First-principles data

clean (0001) surface of ruthenium, reaction [C4H9N]H* + HfCp(NMe2)3 → [C4H9N]Hf(C5H5)(NMe2)2* + HNMe2 (HfCp(NMe2)3 = (cyclopentadienyl)tris(dimethylamido)hafnium) at a full inhibitor layer of butylamine (bound by BuNH2 → C4H10N* + ½ H2; 2.5 per nm²), 1.57 nm² supercell / r²SCAN+rVV10 (remark: not checked against measurements; the separated products may be too high) / reaction energy (from the separated reactants to the separated products): 0.35 eV
the reaction Mo(N(CH3)2)2* → Mo(N(CH3)2)* + N(CH3)2* on Mo(321) / r²SCAN+rVV10//rev-vdW-DF2 (remark: this method puts whole depositions too far uphill) / reaction energy (each species adsorbed separately): -0.48 eV